Computed values

crystal	case	functional	remark	initial-state ΔBE(In 1s) vs. the In mean in the defect-free film [eV]	In 1s binding energy shift in the initial-state approximation, relative to the same atom without the defect [eV]
a-InGaZnO4 (low density, 5.24 g/cc)	In atom (with a share of the trapped electrons; neighbours O at 2.13, 2.14, 2.21 and 2.24 Å; nearest metal In at 2.81 Å; 1.72 Å from the defect) at an O vacancy (charge 0; the missing O was bonded to 2 In and 1 Ga; nearest metals In at 1.7 Å, In at 1.8 Å, Ga at 2.2 Å, Ga at 2.9 Å and In at 3.4 Å)	DFT-r2SCAN	not checked against measurements; a learned potential made the glass; with the core hole its sign may differ	-0.07	-0.21